Simulation summary

## TaRh5 [Cmmm]
HSE results
calculated band gap: 0.00 eV

## Hg5InI [Imm2]
r²SCAN results
calculated band gap: 0.00 eV

## Gd$_2$O$_2$IBr [P4mm]
HSE results
calculated band gap: 4.54 eV

## BaAgCuSe2 [Cmme]
r2SCAN+rVV10 results
calculated band gap: 1.19 eV